{"formula": "an interstitial O2 molecule in amorphous InGaZnO4 (cooled at 3 K/ps)", "case": "mean over sites beside voids, Fermi level at the conduction band minimum, against O2 gas", "xc": "HSE06", "remark": "a learned potential made the glass; not checked against measurements, and a related check on crystals missed; without dispersion", "defect formation energy, q = 0 [eV]": 1.15, "defect formation energy, q = -1 [eV]": 0.49, "defect formation energy, q = -2 [eV]": 0.06}
{"formula": "Si-terminated hexagonal MoSi2(10-11) with adsorbed CH3CH2CHC", "xc": "rev-vdW-DF2", "remark": "this method missed its lab check", "formation energy ΔE_f with respect to gaseous CH4 and H2 [eV]": 3.00}
{"formula": "Ir(PF3)4 adsorbed on the Al/Ir termination of IrAl(110)", "xc": "r2SCAN+rVV10//rev-vdW-DF2", "remark": "the same calculation in rev-vdW-DF2 missed its lab check; some starts fell apart, so it may be short-lived", "formation energy ΔE_f with respect to solid iridium and gaseous HF, PH3 and H2 [eV]": -10.16}
{"formula": "interstitial O in a non-crystalline In-Ga-Zn mixed oxide (In:Ga:Zn = 1:3:2 by moles of metal)", "case": "where the defect of charge 0 is a peroxide species, first O coordinated to Ga at 1.92 Å and Zn at 2.12 Å, second to Ga at 1.89 Å and Zn at 2.00 Å, E_F at the bottom of the conduction band, with respect to 1/2 O2", "xc": "HSE06 (relaxed in HSE06)", "remark": "a learned potential made the glass; not checked against measurements, and a related check on crystals missed; one site in one model", "defect formation energy, q = 0 [eV]": 0.93, "defect formation energy, q = -1 [eV]": 0.20, "defect formation energy, q = -2 [eV]": -1.30}
{"formula": "OSiO/TaSi2(10-12) (Si-terminated)", "xc": "optB88-vdW//rev-vdW-DF2", "remark": "the same calculation in rev-vdW-DF2 missed its lab check", "ΔE_form with H2O, SiH4 and H2 gases as the energy reference [eV]": -2.71}
{"formula": "F_O defect in a-In-Ga-Zn-O with a cation ratio of In:Ga:Zn = 5:1:3", "case": "for E_F at the conduction band minimum and ½F2 and ½O2 reservoirs, at the oxygen site formerly bound to zinc at 1.91 and 1.98 Å and indium at 2.16 and 2.23 Å", "xc": "r2SCAN", "remark": "a learned potential made the glass; not checked against measurements; one site in one model", "defect formation energy, q = +1 [eV]": -0.73}
{"formula": "SiH3SiHSiH3 adsorbed on the Ni/Si termination of NiSi(111)", "xc": "optB88-vdW//rev-vdW-DF2", "remark": "the same calculation in rev-vdW-DF2 missed its lab check", "formation energy ΔE_f with respect to gaseous SiH4 and H2 [eV]": -1.20}
{"formula": "Mo(cyclo[CCHCHCHCHCH])(C6H6) adsorbed on Si-terminated Mo3Si(110)", "xc": "RPBE//rev-vdW-DF2", "remark": "the same calculation in rev-vdW-DF2 missed its lab check", "formation energy relative to Mo(s), CH4(g) and H2(g) [eV]": 15.17}